Simulation summary

| Compound | Symmetry | System | Theory | Remark | Result |
|---|---|---|---|---|---|
| HfSiO4 | I41/amd | Al on Si's site next to P on Si's site, in its lowest form at each charge | DD-r2SCAN | not checked against measurements | minimum principal component of the elastic dipole tensor for q = 0 (positive = expansive) 3.6 eV; intermediate principal elastic dipole component, charge 0 (sign convention: positive = expansive) 3.6 eV; largest principal value of the elastic dipole tensor in charge state 0 (positive for lattice expansion) 6.4 eV |
| Ir | Fm-3m | (111) cleavage with C occupying interstitial sites on the fracture plane, C coverage 3.91 atoms nm⁻² or 1 per 4 primitive 1×1 cells of the plane, no net cell charge, cut through a 2.22 Å interlayer gap, C embedded in the bulk before separation | r2SCAN | - | partial charge on carbon from Bader analysis -0.65 e; d_min(C-Ir) 2.039 Å; expansion perpendicular to the sheet 0.23 Å |
| interstitial H in amorphous In-Sn-Zn oxide (In:Sn:Zn = 3:1:2) | - | 145-atom sample no. 3 | r2SCAN | a learned potential made the glass; not checked against measurements; the RPA puts such levels lower in energy | charge transition level ε(+1/-1) below the CBM using the lowest-energy site of each charge state (-1 state restricted to the hydride) -1.40 eV |
| Cu2O | Pn-3m | Ge migration by the interstitial mechanism, path: the lowest for long-range travel, charge +2 | PBEsol | a rival form or path lies close; not checked against measurements | lowest principal component of the activation elastic dipole tensor, transition state minus the orientation average of the ground state (positive if the crystal expands) -6.9 eV; intermediate principal value of the saddle-point elastic dipole tensor relative to the orientation-averaged ground state (positive = expansive) -6.9 eV; largest principal value of the saddle-point elastic dipole tensor relative to the orientationally averaged ground-state dipole tensor (positive for lattice expansion) -2.1 eV |
| clean (10-10) surface of AlN | - | surface Al atom (bonded to 3 N, and to Cl of the adsorbate; level with the adsorbate-free surface's top heavy atom) beside reacted SiHCl3 (split into Cl2HSi (on Al and N) and Cl (on Al)), adsorbed at a surface density of 1.08 × 10¹⁴ per cm² | r2SCAN ΔSCF on r2SCAN+rVV10 geometries | its lab check passed, but had no case like this; other products may be lower | Al 2p3/2 core-level shift with respect to the substrate line 1.24 eV; initial-state Al 2p3/2 chemical shift referenced to the substrate signal 1.07 eV; Al 2p3/2 final-state shift vs. the substrate line 0.17 eV |
| amorphous In-Ga-Zn oxide (In:Ga:Zn = 1:3:6) | - | O atom (bonded to 1 In, 1 Ga and 1 Zn; 3.36 Å from the defect) at an O vacancy (charge +2; the missing O was bonded to 2 Ga and 1 Zn; nearest metals Ga at 1.6 Å, Ga at 2.0 Å, Zn at 2.4 Å, Ga at 3.3 Å and Zn at 3.3 Å) | LAK on r2SCAN geometries | such values missed their lab check; a learned potential made the glass; includes a lasting rearrangement of the glass | ¹⁷O C_Q 3.71 MHz |
| Cl-doped amorphous Ga-Zn-O (one Cl_O, Ga:Zn = 5:1) | - | O site, originally CN = 4 with r(Ga–O) = 1.90, 1.92 Å and r(Zn–O) = 2.01, 2.12 Å | HSE06 | a learned potential made the glass; not checked against measurements; one site in one model | Fermi level, counted upwards from the conduction band minimum, at which the ion takes two electrons and parts into a neutral O vacancy and a distant ion (charge +1) -0.25 eV |
| A-La2O3 | - | Ge–Ge complex (Ge_{La}–Ge_{La}), spin-1/2 center with charge -1 and roughly C1 symmetry | DD-PBE0 on HSE06 geometries | this charge is never the stable one | total spin population on the Ge atoms 0.50 electrons; total spin population on the La atoms 0.04 electrons; total spin population on the O atoms 0.46 electrons |
| Si(111), with one OH on each top Si atom | - | ordered monolayer of the silanetriol C4H12O3Si (O-H* + R-Si(OH)3 → O-Si(OH)2R* + H2O, R = butyl), 3.13 molecules per nm², 2 per cell | rev-vdW-DF2 | this kind of calculation missed its lab check; such tilts were far too large; the silanes aren't cross-linked | mean tilt angle θ of the tails relative to the surface normal 20.5 degrees |
| bare rutile SnO2(110) slab | - | etch step Br2(g) → Br (on 1 O) + Br (on 1 Sn) (Br2 breaking its Br-Br bond), 1.29 nm² surface cell | HSE06-D3(BJ)//r2SCAN+rVV10 | sensitive to the slab's thickness | calculated initial thin-slab band gap including surface states 2.39 eV; pre-reaction highest occupied energy level of the slab with respect to vacuum -8.66 eV; vacuum-referenced lowest unoccupied eigenvalue of the slab prior to the step -6.28 eV; calculated thin-slab energy gap with the products still on the surface, taking surface states into account 1.81 eV |
| amorphous In-Ga-Zn oxide (In:Ga:Zn = 1:4:1) | - | O atom (bonded to 1 In, 1 Ga and 1 Zn; 3.03 Å from the defect) at an O vacancy (charge +2; the missing O was bonded to 3 Ga; nearest metals Ga at 1.7 Å, Ga at 2.3 Å, Ga at 2.3 Å, Ga at 3.4 Å and Ga at 3.6 Å) | r2SCAN | not checked against measurements; a learned potential made the glass; without the cell's charged background, about 0.2 eV higher per unit of positive charge; with the core hole its sign may differ | initial-state O 1s core-level shift (CLS) from the mean O binding energy in the defect-free film -0.11 eV; O 1s binding energy shift in the initial-state approximation, relative to the same atom without the defect 0.43 eV |
| amorphous Ga-Zn-O with Ga:Zn = 1:1 | - | O atom (bonded to 1 Ga and 2 Zn; 2.69 Å from the defect) at an O vacancy (charge +2; the missing O was bonded to 2 Ga and 1 Zn; nearest metals Ga at 1.6 Å, Ga at 2.0 Å, Zn at 2.0 Å, Zn at 3.0 Å and Zn at 3.4 Å) | LAK on r2SCAN geometries | such values missed their lab check; a learned potential made the glass; includes a lasting rearrangement of the glass | ¹⁷O C_Q 4.70 MHz |